crystal	system	theory	remark	result
HfCl4 adsorbed on amorphous InGaZnO4 with 6.9 OH per nm²	coverage 0.86 per nm², intact	r²SCAN+rVV10	one small patch, and a learned potential made the glass; the surface is metastable, as it has a lower form; a bond of the surface opens	deformation energy of the surface 2.42 eV; deformation energy of the adsorbate 2.05 eV; interaction energy of the deformed adsorbate and surface -7.46 eV; nonlocal dispersion term of the adsorption energy -0.59 eV; zero-point energy change on adsorption 0.02 eV; highest harmonic wavenumber of the adsorbate 330 cm-1
amorphous In-Ga-Zn oxide (In:Ga:Zn = 3:1:2)	O atom (of those within 4 Å) whose 1s level changes most at an O vacancy holding one H (charge +1)	LAK ΔSCF on r²SCAN geometries	not checked against measurements; a learned potential made the glass; without the cell's charged background, about 0.2 eV higher per unit of positive charge; some sites aren't minima in HSE06; some sites include a lasting rearrangement of the glass	core-level O 1s binding-energy shift (relative to its element's mean in the defect-free film, mean over 19 sites) -0.03 eV; core-level O 1s binding-energy shift (relative to its element's mean in the defect-free film, lowest of 19 sites) -0.86 eV; core-level O 1s binding-energy shift (relative to its element's mean in the defect-free film, highest of 19 sites) 0.75 eV
HfO2 (polar orthorhombic, No. 29) doped with Lu and Ta on 12.5% and 12.5% of the cation sites respectively	cell and ions relaxed to zero stress, single Hf24Lu4Ta4O64 SQS cell	r²SCAN+rVV10	-	mean static permittivity (at fixed strain) 21.9; static permittivity along the long axis a (at fixed strain) 19.6; static permittivity along b (at fixed strain) 24.0; static permittivity along the polar axis c (at fixed strain) 22.1
an O vacancy in amorphous In-Zn oxide (In:Zn = 2:1)	168-atom sample no. 2	HSE06 (relaxed in HSE06) + transition-state theory with r²SCAN prefactors	a learned potential made the glass; not checked against measurements	log10 of the defect's diffusivity in cm²/s (charge +2, at 100 °C) -15.1; log10 of the defect's diffusivity in cm²/s (charge +2, at 200 °C) -12.1; log10 of the defect's diffusivity in cm²/s (charge +2, at 300 °C) -10.2; log10 of the defect's diffusivity in cm²/s (charge +2, at 400 °C) -8.9
interstitial O in amorphous In-Zn oxide (In:Zn = 1:3)	at a site where it rests at charge 0 as a peroxide ion, with O bonded to Zn at 2.00 Å, Zn at 2.08 Å, Zn at 2.22 Å, and O bonded to Zn at 2.04 Å, In at 2.13 Å, Zn at 2.13 Å	HSE06 (relaxed in HSE06)	a learned potential made the glass; not checked against measurements, and a related check on crystals missed; one site in one model	transition level above valence band (0/-2) 1.39 eV
A15 AlNb3	-	RPBE	not checked against measurements; the lattice has imaginary phonons at 295 K in one or more functionals	Fermi surface area summed over both spins 40.4 Å⁻²; mean Fermi velocity 2.80 ×10⁵ m/s; density of states at the Fermi level 1.87 states/(eV atom)
electron-induced ion-pair dissociation of gaseous LaCl3(NH3) into NH3⁺ and LaCl3⁻	-	CCSD(T)//ωB97X-D3(BJ)	not checked against measurements	thermochemical threshold energy at 0 K 9.87 eV
otherwise clean Si(001)-2×1, with one C atom in the nearest like top site that isn't bonded to the site	reaction BH2* → BH* + H* (decomposition of an adsorbed fragment; the group's H moves to a surface Si atom that is three or more bonds from its site, and its B atom bonds to a surface Si atom that is bonded to its site) at the two atoms of one dimer (Si-BH2 and Si-H), 2.36 nm² cell	transition-state theory on HSE06-D3(BJ)//r²SCAN+rVV10	r2SCAN+rVV10 missed its lab check on barriers; the reference surface relaxed to a lower form; the surface rearranged as it relaxed	log10 of the rate constant of crossing the barrier in s⁻¹ (400 °C) 4.3; log10 of the rate constant of crossing the barrier in s⁻¹ (600 °C) 6.3; log10 of the rate constant of crossing the barrier in s⁻¹ (800 °C) 7.6; log10 of the rate constant of crossing the barrier in s⁻¹ (1000 °C) 8.4